the reactant adduct in the vapor-phase ligand-exchange step SiH3N(CH3)2 + SnCl4 → SiH2ClN(CH3)2 + SnHCl3 (singlet spin state) was studied in ωB97X-D3(BJ), where its Sn-H distance (bond that the reaction forms) equals 3.32 Å and its Sn-H Mayer bond order (bond that the reaction forms) equals 0.00.